DFT-PBEsol run on Al4 As3 Ga2 Sb3 (P3m1) finished: elastic Debye temperature = 304.5 K
SevenNet-l3i5 (machine-learned potential) run on Al1 Ga1 O2 Zr12 (R-3), +1.5% (0001) biaxial strain finished: energy relative to the unstrained cell = 4.169 meV/atom, mean in-plane stress, positive in tension = 2.132 GPa
DFT-HSE06 run on Ag3AlGa2S6 (P31m), P31m order with 33% unlike pairs finished: onset of strong absorption (10 per μm) = 3.132 eV, reflectance at 589 nm = 23.21 %, refractive index at 589 nm = 2.859, extinction coefficient at 589 nm = 0.001, refractive index at 193 nm = 2.491, extinction coefficient at 193 nm = 1.601
revPBE0 run on CsK5As2 (P3m1) finished: computed band gap = 1.29 eV
DFT-HSE06 run on As2 Fe2 O7 (P2_1/c), cell parameters taken from Fe2P2O7 finished: largest spin moment on one atom = 3.496 μB
DFT-r2SCAN run on Co4 Ga1 Ru3 (P4/mmm), cell parameters taken from Fe3Co4Ga finished: magnetic moment = 1.32 μB per atom
B3LYP run on Pb1 Se4 Te2 Zn5 (P3m1) finished: computed band gap = 0.99 eV
r2SCAN+rVV10 run on B1 Cd1 Li1 N2 (I-4m2), cell parameters taken from LiMgBN2 finished: hole mass (harmonic mean over directions) = 0.831 m_e
DFT (LDA) run on BaAg2SnSe3Te (P1), -3% biaxial strain in the (001) plane finished: volume = 26.3 Å³ per atom
LAK run on KSrSb (P4/nmm) (remark: doubtful) finished: electron effective mass = 0.26 electron masses
DFT-r2SCAN run on Al2 As3 In4 Sb3 (P-4m2) (remark: doubtful: the gap is so narrow that the bands may be inverted) finished: electron effective mass = 0.03 electron masses
DFT-r2SCAN run on Mo2 Ni2 W1 (I4mm), -0.8% uniaxial strain parallel to [001] finished: volume = 13.6 Å³ per atom
rSCAN run on Ge2 Ir1 Ni3 Si2 (Pm) finished: density of states within about 0.2 eV of the Fermi level = 0.269 states/eV per atom
HSE06+D3(BJ) run on C14H8CuP6O2 (P-1), at p = 3 GPa finished: density of states within about 0.4 eV of the Fermi level = 0.073 states/eV per atom
HSE06+D3 run on Hf3 Pt1 Se8 (P1), -3% (001) biaxial strain finished: computed smallest direct gap = 0.996 eV, energy relative to the unstrained cell = 10.64 meV/atom, mean in-plane stress, positive in tension = -2.353 GPa
evGW0@r2SCAN run on Ge1 Se2 (I-42d), cell parameters taken from GeS2 finished: computed band gap = 1.89 eV; vs experimental value: unstrained Ge1 Se2 (amorphous): optical gap = 2.2 eV (optical absorption)
DFT-r2SCAN run on Nb6 Ti2 Zr1 (C2/m) finished: computed band gap = 0.00 eV
DFT-HSE06 run on Cl5 Ga1 Na4 (C2/m) finished: shortest distance from Cl to its first shell of neighbours = 2.805 Å, longest distance from Cl to its first shell of neighbours = 2.997 Å
GFN1-xTB (tight binding) run on B6 N1 P5 (Pmm2), -3% (001) biaxial strain finished: computed band gap = 1.53 eV
DFT-r2SCAN run on Ga1 Mg2 O6 Pt1 (R3) finished: computed band gap = 0.00 eV
GW (G0W0@PBEsol) run on pyrite-type GeN2 (Pa-3), +0.5% biaxial strain in the (001) plane finished: computed band gap = 3.62 eV
rMS-RPBEl run on RbNaO6 (C2/m) finished: computed band gap = 0.00 eV
DFT-r2SCAN run on Ca2 S6 Sc3 (C2/m) finished: bulk modulus = 67 GPa
DFT-r2SCAN run on Cu3 Ni1 Ti4 (Pmm2) finished: computed band gap = 0.00 eV
DFT-r2SCAN run on YFe (P63/mmc) finished: volume = 20.1 Å³ per atom
r2SCAN+D3(BJ) run on ordered GaTe0.5Se0.5 (P-3m1) finished: density = 5.240 g/cm³, mean distance to the nearest neighbour = 2.495 Å, lattice constant a = 3.917 Å, lattice constant c = 16.50 Å, mean distance from the Ga site to its 4 nearest neighbours = 2.530 Å
DFT-PBEsol run on Mn1 Pt7 (I4/mmm), +2.25% uniaxial strain parallel to [001] finished: magnetic moment = 0.00 μB per atom
MACE-MPA-0 (machine-learned potential) run on CaBiTe2Br (C2/m) finished: shear modulus (Hill average) = 8.14 GPa, Young's modulus (Hill average) = 21.02 GPa, Poisson's ratio (Hill average) = 0.291, longitudinal speed of sound in a polycrystal = 2.343 km/s, transverse speed of sound in a polycrystal = 1.272 km/s, elastic Debye temperature = 125.1 K
DFT-r2SCAN run on O1 Pr1 S2 Sc1 (P4/nmm) (remark: doubtful: the cell isn't fully relaxed) finished: formation energy = -2.79 eV per atom
DFT-PBEsol run on Ag1 Co9 Cu2 (P-1), P-1 site ordering, fraction of unlike pairs = 50% finished: magnetic moment = 1.24 μB per atom
DFT-r2SCAN run on Hf3 N6 Ru1 Zr2 (P3m1) finished: formation energy = -1.38 eV per atom
r2SCAN+SOC run on Ge1 Pd1 Ti1 (P-62m), +2.4% [0001] uniaxial strain, lateral dimensions fixed finished: computed band gap = 0.00 eV